wurtzite AlN with Y on 33.3% of the cation sites, (0001) film at -3% biaxial strain, one quasi-random Al32Y16N48 cell | r2SCAN+rVV10 | mean in-plane Born effective charge of Al (plane normal to c) 2.59 e | mean Born dynamical charge of Al along [0001] or [001] (c axis) 2.71 e | mean in-plane Born effective charge of Y (plane normal to c) 3.27 e | mean Born dynamical charge of Y along [0001] or [001] (c axis) 3.32 e | mean in-plane Born effective charge of N (plane normal to c) -2.82 e | mean Born dynamical charge of N along [0001] or [001] (c axis) -2.91 e